DFT results

elementary step Ru(PF$_2$)(PF$_3$)$_2$* + * → Ru(PF$_3$)$_2$* + PF$_2$* on Ru(0001) by r2SCAN+rVV10//rev-vdW-DF2 (remark: this method puts whole depositions too far uphill) => reaction energy (each species adsorbed separately) 0.08 eV
CH$_3$CHC* → CH$_2$CHC* + H* on the Al-terminated RuAl(100) surface by r2SCAN+rVV10//rev-vdW-DF2 (remark: not checked against measurements) => reaction energy (each species adsorbed separately) 0.15 eV
bond-breaking step that turns adsorbed CH$_3$CH$_2$CH into adsorbed CH$_3$CH$_2$C plus hydrogen adatom on Ni/Si-terminated NiSi(111) by RPBE//rev-vdW-DF2 (remark: not checked against measurements) => reaction energy (each species adsorbed separately) 0.10 eV
loss of one Cl atom from adsorbed MoOCl$_4$ to the Mo(110) surface, leaving MoOCl$_3$* and Cl*, at a boron precoverage of 23.2 atoms per nm², 1.12 nm² of surface per periodic cell by optB88-vdW//rev-vdW-DF2 (remark: this method puts whole depositions too far uphill; an adsorbed state may be short-lived) => reaction energy (each species adsorbed separately) -1.72 eV